First-principles data

Q: What does r2SCAN meta-GGA give for triclinic HfNiGe2O7 (space group No. 1)?
A: The volume is 12.4 Å³ per atom.

Task: estimate the r2SCAN meta-GGA result for orthorhombic ScHf2Pt3SnGeBi (space group No. 44).
Answer: net moment 0.00 μB per atom

Task: estimate the r2SCAN meta-GGA result for rhombohedral Li4H(01-12) surface (space group No. 166).
Answer: work function 2.92 eV

Task: estimate the r2SCAN meta-GGA result for orthorhombic ZnMgSiO4 (space group No. 74).
Answer: density 4.54 g/cm³, energy above competing phases 72 meV/atom and cohesive energy 5.34 eV/atom

Task: estimate the a photodiode's simulation (drift-diffusion, with HSE06's gap and AMSET on r²SCAN's bands) result for hexagonal Al2BaO4 (space group No. 173) (wavelength: 160, thickness: 2000, diameter: 50, bias: 3, gap: HSE06, bands: semilocal) (remark: without piezoelectric scattering).
Answer: photodiode bandwidth 1.37 GHz, bandwidth-efficiency product 1.37 GHz and saturation current density 122.8 A/cm²

Task: estimate the AMSET, without screening, in r²SCAN with spin-orbit coupling result for tetragonal CdSb2 (space group No. 98) (temperature: 300, carriers: holes, doping: 19).
Answer: mobility of holes at 300 K by AMSET 218 cm²/(V s), Seebeck coefficient with 10¹⁹ holes per cm³ at 300 K by AMSET 210 μV/K and peak power factor with holes at 300 K by AMSET 42.7 μW/(cm K²)

Q: What does TASK give for monoclinic InS (space group No. 12)?
A: The calculated excess of the least direct gap over the band gap in TASK is 0.00 eV.

Q: What does r²SCAN with spin-orbit coupling give for cubic Ir3Ge7 (space group No. 229)?
A: The inversion energy by r2SCAN (negative if inverted) is -0.26 eV.

Q: What does r2SCAN meta-GGA give for orthorhombic HgAsP(011) surface (space group No. 24)?
A: The surface energy is 0.55 J/m².

Q: What does r²SCAN+U give for Na2AgCu3O6 (space group C2/m) (temperature: 300)?
A: The lattice thermal conductivity in its best direction at 300 K by the Boltzmann equation in r2SCAN+U is 25.78 W/(m K), the mean lattice thermal conductivity with one isotope of each element at 300 K by the Boltzmann equation in r2SCAN+U is 10.35 W/(m K), the share of the heat-carrying phonons' scattering that is by four-phonon collisions at 300 K by the Boltzmann equation in r2SCAN+U is 14.9 %, the free path beyond which half of the heat is carried at 300 K by the Boltzmann equation in r2SCAN+U is 14.1 nm, the lattice thermal conductivity along a at 300 K by the Boltzmann equation in r2SCAN+U is 2.52 W/(m K) and the lattice thermal conductivity along b at 300 K by the Boltzmann equation in r2SCAN+U is 25.78 W/(m K).

Q: What does DD-RSH-CAM with spin-orbit coupling give for tetragonal SrKP (space group No. 129)?
A: The calculated excess of the least direct gap over the band gap by DD-RSH-CAM is 0.15 eV.

Q: What does r²SCAN+rVV10 give for trigonal TlSb2O6 (space group No. 162)?
A: The bulk modulus is 106 GPa.

Q: What does a thermal average over PBEsol's bands (fitted to HSE06's, with spin-orbit coupling) give for beta-AgI?
A: The electrons' conductivity mass on HSE06's bands is 0.221 mₑ and the holes' conductivity mass on HSE06's bands is 0.869 mₑ.

Q: What does r²SCAN+rVV10 give for NaSnCl3 (space group R3c) (remark: without LO-TO splitting)?
A: The top optical phonon is 253 cm⁻¹.

Q: What does r2SCAN meta-GGA give for monoclinic OsGe2 (space group No. 12)?
A: The net moment is 0.00 μB per atom.

Task: estimate the r2SCAN meta-GGA result for the (121) surface of Ho2Ni3Si5 (space group Ibam) (no spin).
Answer: work function 3.31 eV

Q: What does HSE06 hybrid DFT give for Cs2Cd3Te4 (space group Ibam) (temperature: 300)?
A: The lattice thermal conductivity in its best direction at 300 K by the Boltzmann equation in HSE06 is 0.41 W/(m K), the mean lattice thermal conductivity with one isotope of each element at 300 K by the Boltzmann equation in HSE06 is 0.35 W/(m K), the share of the heat-carrying phonons' scattering that is by four-phonon collisions at 300 K by the Boltzmann equation in HSE06 is 23.0 %, the free path beyond which half of the heat is carried at 300 K by the Boltzmann equation in HSE06 is 7.5 nm, the lattice thermal conductivity along a at 300 K by the Boltzmann equation in HSE06 is 0.41 W/(m K) and the lattice thermal conductivity along b at 300 K by the Boltzmann equation in HSE06 is 0.39 W/(m K).

Task: estimate the HSE06, with r²SCAN's spin-orbit correction result for rhombohedral Ga2CaGe2As2 (space group No. 166) (wavelength: 850, thickness: 1000, diameter: 20, bias: 1, gap: HSE06, bands: hse06).
Answer: calculated band gap in the photodiode 0.55 eV

Task: estimate the r²SCANh result for Li2Ta2OSF8 (space group P4/n) (remark: without LO-TO splitting).
Answer: top optical phonon 919 cm⁻¹

Q: What does HSE06 hybrid DFT give for InSiAs (space group Imm2) (temperature: 300)?
A: The lattice thermal conductivity in its best direction at 300 K by the Boltzmann equation in HSE06 is 23.72 W/(m K), the mean lattice thermal conductivity with one isotope of each element at 300 K by the Boltzmann equation in HSE06 is 19.04 W/(m K), the share of the heat-carrying phonons' scattering that is by four-phonon collisions at 300 K by the Boltzmann equation in HSE06 is 12.6 %, the free path beyond which half of the heat is carried at 300 K by the Boltzmann equation in HSE06 is 228.0 nm, the lattice thermal conductivity along a at 300 K by the Boltzmann equation in HSE06 is 23.72 W/(m K) and the lattice thermal conductivity along b at 300 K by the Boltzmann equation in HSE06 is 15.20 W/(m K).

Task: estimate the r2SCAN meta-GGA result for orthorhombic InZnON (space group No. 29).
Answer: bulk modulus 137 GPa

Q: What does r2SCAN meta-GGA give for a (100) slab of rippite (NbKSi2O7)?
A: The surface energy is 1.28 J/m².

Task: estimate the Meep, on r²SCAN with the gap of HSE06 result for beta-PtO2 (space group Pnnm).
Answer: wire-grid extinction ratio at 365 nm 13.6 dB and wire-grid transmittance at 365 nm 73 %

Q: What does r²SCAN, for the best-conducting or the mean polarisation give for tetragonal CuZrHf (space group No. 107) (wavelength: 633, thickness: 10) (remark: above a zero of ε1 at 0.88 eV that is too damped to count)?
A: The energy of the lowest plasmon for the best-conducting or the mean polarisation is 16.03 eV.

Q: What does r2SCAN meta-GGA give for hexagonal CdCa4Si7 (space group No. 187)?
A: The net moment is 0.00 μB per atom.

Q: What does r²SCAN+D4 give for monoclinic ZrTe2S (space group No. 11)?
A: The contrast of the reflectance between polarisations at 633 nm is 20 points.

Task: estimate the r²SCAN+U result for Mn2GeO4 (space group Pbam).
Answer: volume 10.3 Å³ per atom

Q: What does DFT-LDA give for cubic Zn12NiTh (space group No. 226)?
A: The density is 8.98 g/cm³, the energy above competing phases is -9 meV/atom and the states at Fermi level is 0.20 per eV per atom.

Q: What does r2SCAN meta-GGA give for rhombohedral WTiMgO6 (space group No. 146)?
A: The density is 5.66 g/cm³, the energy above competing phases is 99 meV/atom and the cohesive energy is 6.27 eV/atom.

Q: What does r²SCAN+rVV10 give for orthorhombic GaBa2CsTe4 (space group No. 62) (temperature: 300)?
A: The lattice thermal conductivity along c at 300 K by the Boltzmann equation in r2SCAN is 0.28 W/(m K).

Task: estimate the r2SCAN meta-GGA result for TiW3Cu (space group P4/nmm).
Answer: energy of formation -0.09 eV per atom

Task: estimate the HSE06 hybrid DFT result for Mg2SnSe4 (space group Cmmm) (temperature: 300).
Answer: lattice thermal conductivity along c at 300 K by the Boltzmann equation in HSE06 4.21 W/(m K)